Q: What does LAK on r2SCAN geometries give for an O atom (bonded to 1 In, 1 Ga and 2 Zn; 3.28 Å from the defect) at an O vacancy (charge +2; the missing O was bonded to 1 Ga and 2 Zn; nearest metals Zn at 2.6 Å, Zn at 2.8 Å, Zn at 2.9 Å, Ga at 2.9 Å and Ga at 3.5 Å) in InGaZnO4 in the amorphous phase (remark: such values missed their lab check; a learned potential made the glass)?
A: The quadrupole coupling C_Q of ¹⁷O is 0.88 MHz.